## parallel-stacked WSi2N4 bilayer on the sliding path from AbBcBbA BcCaCcB to AbBcBbA CaAbAaC stacking, at 8 GPa vertical pressure, sites listed from the bottom up, capitals for anions
r2SCAN+rVV10 results
remark: not checked against measurements
shear domain-wall energy per unit length in the FK model: 2.933 eV/nm
Frenkel-Kontorova tensile soliton energy: 4.888 eV/nm
width of a tensile stacking boundary according to the Frenkel-Kontorova model: 7.00 nm